First-principles data

- bare Cu(111), tetraisopropoxohafnium adsorbed on a full inhibitor layer of acetylacetone (enol) (bound by Hacac → C5H7O2* + ½ H2; 2.7 per nm²), less one molecule per cell,, 1.48 nm² cell: r2SCAN+rVV10 shortest distance from the molecule's O to the surface's Cu 2.09 Å, shortest distance from the molecule's Hf to an inhibitor's O 2.16 Å, height of the precursor's Hf above the undisturbed layer's top heavy atom 0.2 Å, net Bader charge of the adsorbed molecule -0.03 e